First-principles data

Ca3MgF8 (Pm-3m) by DFT-LDA (remark: doubtful: it includes the strain energy of another functional's geometry) -> energy of mixing from CaF2 and MgF2 in the Fm-3m structure 28.57 meV/atom